Calculated properties

HfO$_2$ (amorphous, 6.7 surface F per nm²), reaction MoCl5 → MoCl4* + Cl* at a full inhibitor layer of butanethiol (bound by BuSH + F* → C4H9S* + HF; 4.2 per nm²), less one molecule per cell,, 1.19 nm² cell
functional: r²SCAN+rVV10
remark: one patch of a glass that a learned potential made; the slab has a lower form
reacting Mo-F distance at the transition state: 2.12 Å
reacting Cl-Hf distance at the transition state: 2.52 Å
reacting Mo-Cl distance at the transition state: 3.20 Å
reacting F-Hf distance at the transition state: 2.12 Å